Simulation summary

At the r2SCAN+rVV10 level, the etch step (*O)SiF3 + H2O(g) → *OH + SiF3(OH)(g) (H2O breaking the last Si-O back bond; once the site has reacted with 2 HF) on α-cristobalite SiO2(101) with 4.9 F per nm² (1.63 nm² cell) (remark: charges from the smooth valence density) shows a Bader charge of the reacting Si atom at the transition state of 3.28 e and a Bader charge of the reacting H atom at the transition state of 0.66 e.